Computed values

HI* → H* + I* on CO-precovered Mo(110) (12.5 CO/nm²), A = 1.12 nm² by harmonic transition-state theory on RPBE//rev-vdW-DF2 (remark: the saddle is mainly another motion than the bond's breaking) => log10 of the forward rate constant in s⁻¹ (200 °C) -10.3, log10 of the forward rate constant in s⁻¹ (300 °C) -6.6, log10 of the forward rate constant in s⁻¹ (400 °C) -3.9, log10 of the backward rate constant in s⁻¹ (300 °C, per site at unit coverages) -0.5, log10 of the reaction probability per collision from the gas (300 °C, if the layer doesn't block it) -21.1
HCHO(ads) → CH$_2$(ads) + O(ads) on Ru(0001) with 1.3 nm⁻² of preadsorbed 2,4-dimethylpentadienyl, 1.59 nm² cell, dmpd: 2,4-dimethylpentadienyl by harmonic transition-state theory on r2SCAN+rVV10//rev-vdW-DF2 (remark: the same calculation in rev-vdW-DF2 missed its lab check on clean surfaces' barriers) => log10 of the forward rate constant in s⁻¹ (200 °C) 1.9, log10 of the forward rate constant in s⁻¹ (300 °C) 3.9, log10 of the forward rate constant in s⁻¹ (400 °C) 5.4, log10 of the backward rate constant in s⁻¹ (300 °C, per site at unit coverages) -7.2
reaction Al(CH3CH(CH2)CH3)3* → Al(CH3CH(CH2)CH3)2* + CH3CH(CH2)CH3* on Al/Ni-terminated NiAl(110) precovered with 1.8 acac per nm², 1.64 nm² cell, acac: acetylacetonate by harmonic transition-state theory on rev-vdW-DF2 (remark: this method missed its lab check on clean surfaces' barriers; may be too fast, as any rise to the separated fragments isn't counted) => log10 of the forward rate constant in s⁻¹ (200 °C) 10.4, log10 of the forward rate constant in s⁻¹ (300 °C) 10.8, log10 of the forward rate constant in s⁻¹ (400 °C) 11.1, log10 of the reaction probability per collision from the gas (300 °C, if the layer doesn't block it) -0.3
reaction Ir(C2H4)2(acac)* → Ir(CH3C(O)CC(CH3)O)(C2H4)2* + H* on Ir(111) precovered with 7.4 Si per nm², 1.61 nm² cell, acac: acetylacetonate by harmonic transition-state theory on RPBE//rev-vdW-DF2 (remark: may be too fast, as any rise to the separated fragments isn't counted) => log10 of the forward rate constant in s⁻¹ (200 °C) -0.2, log10 of the forward rate constant in s⁻¹ (300 °C) 2.0, log10 of the forward rate constant in s⁻¹ (400 °C) 3.6, log10 of the reaction probability per collision from the gas (300 °C) -7.7
surface reaction cyclo[CH(CH$_3$)CH$_2$CH$_2$CH$_2$CH$_2$](ads) → cyclo[C(CH$_3$)CH$_2$CH$_2$CH$_2$CH$_2$](ads) + H(ads) on Rh(100) by harmonic transition-state theory on r2SCAN+rVV10//rev-vdW-DF2 (remark: the same calculation in rev-vdW-DF2 missed its lab check on barriers) => log10 of the forward rate constant in s⁻¹ (200 °C) 8.0, log10 of the forward rate constant in s⁻¹ (300 °C) 8.8, log10 of the forward rate constant in s⁻¹ (400 °C) 9.3, log10 of the backward rate constant in s⁻¹ (300 °C, per site at unit coverages) 6.1, log10 of the reaction probability per collision from the gas (300 °C) -0.1